crystal & symmetry & system & theory & remark & result \\
\hline
Cs3H2F & I4/mmm, No. 139 & (110)-oriented surface, 12.2 Å film & PET-MAD-S 1.6 (machine-learned potential) & - & surface energy σ 0.12 J/m² \\
InTeS & Cmcm & (100) surface, 7.8 Å film & DFT (LDA) & - & surface energy σ 0.69 J/m² \\
La2Pd6BSn & C2/m & neutral La-on-Pd antisite, 30-atom cell, from the pure elements & DFT-r2SCAN & - & ΔEf 0.23 eV \\
PtS2Cl2 & C2/m, No. 12 & - & rVV10 & - & formation enthalpy -0.53 eV/atom \\
Sn3BiTe4 & R-3m, No. 166 & (10-10)-oriented surface, 6.6 Å film & DFT-r2SCAN & - & work function 4.11 eV \\
V7Cr & I4/mmm, No. 139 & (100)-oriented surface, 8.3 Å film & r2SCAN+rVV10 & - & electronic density of states near the Fermi level (within about 0.2 eV) 1.403 states/eV per atom \\
ScHf2Rh4Zn & R-3m, No. 166 & - & DFT-r2SCAN & - & a-axis length 4.485 Å; unit cell dimension c 22.06 Å; calculated density 11.39 g/cc; mean distance to the closest neighbouring atom 2.711 Å; smallest interatomic separation 2.679 Å \\
CaPdMnGe2 & I-4m2 & - & DFT-PBEsol & - & lowest zone-center optical phonon frequency (negative if imaginary) 89.48 cm^-1 \\
LaNiAu2 & Cmcm, No. 63 & (010)-oriented surface, 14.6 Å film & DFT-PBEsol & - & electronic density of states near the Fermi level (within about 0.2 eV) 0.603 states/eV per atom \\
Co3NiB4 & Cm, No. 8 & - & DFT-HSE06 & doubtful: it includes the strain energy of another functional's geometry & formation energy referenced to the Cmcm phases of CoB and NiB 3.258 meV/atom \\
MnAu5In & P4/mmm & - & PBEsol+DMFT & - & largest long-lived d-shell local moment in the paramagnetic state 3.882 μ_B; largest instantaneous d-electron local moment 3.959 μ_B \\
SrLa2S2F4 & I4/mmm, No. 139 & bismuth at the sulfur position (Bi_S), 1 in 8 & PBEsol+D3(BJ) & - & calculated energy of the lowest unoccupied state relative to the highest occupied state 0.112 eV \\